tetragonal AuPdSb2Yb2 [P-4m2] | HSE06 hybrid DFT | calculated E_gap: 0.0 eV